monoclinic TaIr5 (C2/m) was studied in SOGGA, where its volume equals 14 Å³ per atom.
monoclinic Lu2ZnPtO6 (C2/m) was studied in HSE12s, where its calculated smallest direct gap equals 3.949 eV.
Within PBEsol, tetragonal Nb3TaCo4 (P4/mmm) is found to have a density of states within about 0.2 eV of the Fermi level of 0.965 states/eV per atom and a largest spin moment on one atom of 1.418 μB.
Na2BePbP2 (P3m1) (-1% biaxial strain in the (0001) plane) was studied in r²SCAN, where its energy relative to the unstrained cell equals 2.010 meV/atom and its mean in-plane stress, positive in tension equals -1.415 GPa.